Simulation summary

| crystal | symmetry | system | method | remark | energy of substitution [eV] |
|---|---|---|---|---|---|
| La9ScSn2 | P4/mmm, No. 123 | Ga incorporated on the Sn sublattice, 1 in 4 | DFT-r2SCAN | - | 0.9 |
| Zn7S6Te | P1, No. 1 | Cl incorporated on the S sublattice (site 5 of 6), 1 in 12 | optB88-vdW | doubtful: it includes the strain energy of another functional's geometry | 1.4 |
| Ag5Pb2O6 | P-31m, No. 162 | Fe incorporated on the Ag sublattice (3-fold site), 1 in 10 | DFT-r2SCAN | - | -1.8 |
| Cs2PuCl6 | P-3m1, No. 164 | Se incorporated on the Cl sublattice, 1 in 18 | MS1 | doubtful: it includes the strain energy of another functional's geometry | 2.3 |
| MoN | P3m1, No. 156 | Zn incorporated on the Mo sublattice, 1 in 18 | DFT-HSE06 | doubtful: it includes the strain energy of another functional's geometry | 0.1 |
| wurtzite InAs | - | Al incorporated on the In sublattice, 1 in 18 | DFT-HSE06 | doubtful: it includes the strain energy of another functional's geometry | -0.4 |
| orthorhombic Cu2GeSe3 | - | P incorporated on the Se sublattice (next to 3 Cu and 1 Ge), 1 in 15 | DFT-r2SCAN | - | 0.6 |
| TaW3S5Se3 | P3m1, No. 156 | Nb incorporated on the W sublattice (site 1 of 3), 1 in 9 | BEEF-vdW | doubtful: it includes the strain energy of another functional's geometry | -1.1 |
| high-pressure δ-V2O5 | - | Pb incorporated on the vanadium sublattice, 1 in 8 | DFT-PBEsol | - | 7.3 |
| D019 Mg3Y | P63/mmc, No. 194 | Al incorporated on the Mg sublattice, 1 in 18 | DFT-r2SCAN | - | -0.5 |
| NaHgPO4 | Cmcm, No. 63 | Si incorporated on the P sublattice, 1 in 4 | DFT-PBEsol | - | 1.5 |
| Sr2Zn4GaSn3 | P-4m2, No. 115 | In incorporated on the Sn sublattice (4-fold site), 1 in 12 | DFT-r2SCAN | - | 0.0 |
| ordered Ga0.2Al0.8As0.2Sb0.8 | R3m, No. 160 | P incorporated on the Sb sublattice (site 3 of 4), 1 in 28 | DFT-r2SCAN | - | -0.7 |
| SrNi3Al2 | P6/mmm, No. 191 | In incorporated on the Al sublattice, 1 in 12 | DFT-HSE06 | - | 0.8 |
| Tl2Pt2O7 pyrochlore | - | In incorporated on the Tl sublattice, 1 in 8 | r2SCAN+rVV10 | - | -2.4 |
| Y2PdCuAl4 | Amm2, No. 38 | Ga incorporated on the Al sublattice (12-fold site), 1 in 16 | DFT-r2SCAN | - | -0.1 |
| ScNiGa4 | P21/m, No. 11 | Cd incorporated on the Ga sublattice (2-fold site), 1 in 16 | DFT-PBEsol | - | 0.6 |
| A15 Cr3Ge | - | Sb incorporated on the Ge sublattice, 1 in 8 | DFT (LDA) | - | 1.6 |
| IrNiSe4 | C2/m, No. 12 | S incorporated on the Se sublattice (next to 2 Ir and 1 Ni), 1 in 24 | rVV10 | - | -0.2 |
| In2NP | Cm | Si substituting for P (site 3 of 3), 1 in 9 | r2SCAN+D3(BJ)-ATM | - | 2.0 |
| CaScZn4 | F-43m, No. 216 | Lu incorporated on the Sc sublattice, 1 in 4 | DFT-HSE06 | - | 0.0 |
| In6AlP6As | P1, No. 1 | Se incorporated on the P sublattice (site 4 of 6), 1 in 12 | r2SCAN+rVV10 | doubtful | 0.5 |
| MnFe3B4 | Pmm2, No. 25 | Cu incorporated on the Fe sublattice (site 3 of 3), 1 in 12 | DFT-r2SCAN | doubtful | 1.6 |
| CaSi3 | I4/mmm, No. 139 | Ti incorporated on the Ca sublattice (17-fold site), 1 in 16 | AM05 | doubtful: it includes the strain energy of another functional's geometry | 1.0 |